{"compound": "In₄IrCa", "space_group": "Pmma", "method": "PBEsol, quasi-harmonic to first order", "mean linear thermal expansion at 300 K by PBEsol [10⁻⁶/K]": 13.9, "mean linear thermal expansion from 300 to 1000 K by PBEsol [10⁻⁶/K]": 14.3, "mean Grüneisen parameter at 300 K by PBEsol": 1.69, "thermal pressure coefficient at 300 K by PBEsol [MPa/K]": 3.00}
{"compound": "TcLaSi₃", "space_group": "I4mm", "method": "PBEsol, quasi-harmonic to first order", "mean linear thermal expansion at 300 K by PBEsol [10⁻⁶/K]": 8.5, "mean linear thermal expansion from 300 to 1000 K by PBEsol [10⁻⁶/K]": 9.2, "mean Grüneisen parameter at 300 K by PBEsol": 1.37}
{"compound": "ordered Sr₀.₇₅Ca₀.₂₅Tl₃", "space_group": "Im3̄m", "method": "PBEsol, quasi-harmonic to first order", "mean linear thermal expansion at 300 K by PBEsol [10⁻⁶/K]": 30.6, "mean Grüneisen parameter at 300 K by PBEsol": 2.23, "thermal pressure coefficient at 300 K by PBEsol [MPa/K]": 3.24}
{"compound": "NaCl-type PaAs", "method": "PBEsol, quasi-harmonic to first order", "mean linear thermal expansion at 300 K by PBEsol [10⁻⁶/K]": 6.2, "mean linear thermal expansion from 300 to 1000 K by PBEsol [10⁻⁶/K]": 7.0, "mean Grüneisen parameter at 300 K by PBEsol": 1.32}
{"compound": "Pd₅HoGe", "space_group": "P4/mmm", "method": "PBEsol, quasi-harmonic to first order", "mean linear thermal expansion at 300 K by PBEsol [10⁻⁶/K]": 11.7, "mean linear thermal expansion from 300 to 1000 K by PBEsol [10⁻⁶/K]": 12.0, "mean Grüneisen parameter at 300 K by PBEsol": 2.17, "thermal pressure coefficient at 300 K by PBEsol [MPa/K]": 5.27}
{"compound": "SmZn", "space_group": "Pm-3m", "method": "PBEsol, quasi-harmonic to first order", "mean linear thermal expansion at 300 K by PBEsol [10⁻⁶/K]": 13.0, "mean linear thermal expansion from 300 to 1000 K by PBEsol [10⁻⁶/K]": 13.6, "mean Grüneisen parameter at 300 K by PBEsol": 1.30}
{"compound": "KBa2SbO", "space_group": "P4/mmm", "method": "PBEsol, quasi-harmonic to first order", "mean linear thermal expansion at 300 K by PBEsol [10⁻⁶/K]": 20.6, "mean Grüneisen parameter at 300 K by PBEsol": 1.82}
{"compound": "Bi₃Zr₅P", "space_group": "P6₃/mcm", "method": "PBEsol, quasi-harmonic to first order", "mean linear thermal expansion at 300 K by PBEsol [10⁻⁶/K]": 10.3, "mean linear thermal expansion from 300 to 1000 K by PBEsol [10⁻⁶/K]": 10.6, "mean Grüneisen parameter at 300 K by PBEsol": 1.73, "thermal pressure coefficient at 300 K by PBEsol [MPa/K]": 3.21}